Computed values

Zn₄Au₂Hf₃ (C2/m, no. 12) by r²SCAN => Hf 5d partial density of states at the Fermi level per eV per Hf atom 1.32, Au 5d partial density of states at the Fermi level per eV per Au atom 0.11, Zn 3d partial density of states at the Fermi level per eV per Zn atom 0.017